Compound & Symmetry & Case & experiment & Theory & Result \\
\hline
trigonal ZrTaS$_{3}$ & P$\bar{3}$1m & - & - & PBE & mean atomic volume 20.4 A^3/atom \\
monoclinic Rb$_{2}$CuP$_{3}$S$_{9}$ & P2$_{1}$ & - & - & HSEsol & calculated minimum direct band gap 3.29 eV; density 2.44 g/cm3; decomposition energy (negative if stable) 10 meV per atom \\
cubic La$_{2}$BeNiO$_{6}$ & Fm$\bar{3}$m & - & - & r2SCAN & mean atomic volume 10.4 A^3/atom \\
Sr2MgIrO6 & I4/m & - & - & r2SCAN & maximum atomic magnetic moment μ$_{max}$ 1.11 μ_B; saturation magnetization 0.00 T \\
rhombohedral lutetium oxyfluoride (LuOF) & R$\bar{3}$m & - & - & HSE06+D3 & mean atomic volume 12.2 A^3/atom \\
rhombohedral Cs$_{5}$Pb$_{3}$F$_{15}$ & R3m & start: HSE06 & - & derived from G₀W₀@HSE06 & G0W0 correction to the HSE06 band gap 1.97 eV \\
orthorhombic CsTi$_{2}$F$_{9}$ & Imma & - & - & r2SCAN & net magnetic moment μ 0.00 Bohr magnetons per atom \\
KMnBr3 & Pnma & - & - & r2SCAN & maximum atomic magnetic moment μ$_{max}$ 4.48 μ_B; saturation magnetization 0.00 T; E(lowest non-FM order) − E(FM) -46 meV per magnetic atom \\
orthorhombic Rb$_{2}$PbBi$_{2}$ & Ibam & - & - & PBE & density 5.37 g/cm3; cohesive energy 2.11 eV/atom \\
As4Te3 & R-3m & - & - & r²SCAN+rVV10 & formation energy per atom 0.13 eV/atom \\
pyrochlore Y$_{2}$V$_{2}$O$_{7}$ & - & - & - & r²SCAN+U & calculated minimum direct band gap 0.65 eV \\
BrF5 & I4 & - & BrF5 (Cmc21): density 3.09 g/cm³ (212 K) & r²SCAN+rVV10 & density 3.51 g/cm3; decomposition energy (negative if stable) 10 meV per atom; cohesive energy 2.01 eV/atom \\
orthorhombic RbLaCdTe$_{3}$ & Cmcm & - & - & r²SCAN+rVV10 & net magnetic moment μ 0.00 Bohr magnetons per atom \\
hexagonal KZnSb & P6$_{3}$/mmc & - & - & HSE06 & calculated bandgap 1.25 eV \\
orthorhombic Ba$_{2}$MoO$_{4}$ & Immm & - & - & r²SCAN+U & maximum atomic magnetic moment μ$_{max}$ 1.08 μ_B; saturation magnetization 0.00 T; magnitude of the spin polarization at the Fermi level 0.0 % \\
hexagonal Li$_{3}$Yb$_{3}$Sb$_{2}$As & P$\bar{6}$2m & - & - & r2SCAN & formation energy per atom -1.08 eV/atom \\
rhombohedral CuFeF$_{6}$ & R$\bar{3}$ & start: HSE06 & - & DFT (HSE06) & HSE06 generalized Kohn–Sham gap underlying the G₀W₀ calculation 3.06 eV \\
triclinic PbOsF$_{6}$ & P$\bar{1}$ & - & - & r2SCAN & maximum atomic magnetic moment μ$_{max}$ 1.00 μ_B; saturation magnetization 0.00 T \\
monoclinic CoFeO$_{2}$(OH)$_{2}$ & P2$_{1}$/c & - & - & r2SCAN & mean atomic volume 7.5 A^3/atom \\
monoclinic Mn$_{2}$WF$_{7}$ & C2/m & - & - & PBE & magnetization μ_0M (PBE) 0.00 T \\
tetragonal La$_{2}$FeSb$_{4}$ & P$\bar{4}$m2 & - & - & r2SCAN & formation energy per atom -0.83 eV/atom \\
Sr2ScVO6 & I4/m & - & - & r2SCAN & calculated bandgap 1.71 eV \\
trigonal Li$_{7}$Lu$_{3}$Cu$_{2}$As$_{6}$ & P31m & - & - & r2SCAN & formation energy per atom -1.00 eV/atom \\
cubic CsMn$_{2}$F$_{6}$ & Fd$\bar{3}$m & - & - & r2SCAN & net magnetic moment μ 1.00 Bohr magnetons per atom \\
Ca2Ag3Zn14 & R3m & - & - & r2SCAN & density 7.02 g/cm3; cohesive energy 1.95 eV/atom; density of states at the Fermi level 0.30 per eV per atom \\
cubic TiV$_{6}$Os & Pm$\bar{3}$ & - & - & r2SCAN & mean atomic volume 13.8 A^3/atom \\
rhombohedral K$_{4}$BeP$_{2}$ & R$\bar{3}$m & - & - & r²SCAN+rVV10 & density 1.71 g/cm3; decomposition energy (negative if stable) -55 meV per atom; cohesive energy 2.61 eV/atom \\
trigonal PbZr$_{5}$Te$_{3}$Se & P3m1 & - & - & r2SCAN & formation energy per atom -0.93 eV/atom \\
ZnAl2GeN4 & Cmc21 & - & - & r2SCAN & density 4.74 g/cm3; cohesive energy 4.93 eV/atom \\
NaZn(SO4)F & C2/c & - & - & HSE06 & mean atomic volume 11.8 A^3/atom \\
orthorhombic zinc hydroxyfluoride (Zn(OH)F) & Pnma & - & - & r²SCAN+rVV10 & density 4.60 g/cm3; cohesive energy 3.79 eV/atom \\
MnHAsO3 & C2/m & - & - & r²SCAN+U & density 3.69 g/cm3; decomposition energy (negative if stable) 42 meV per atom \\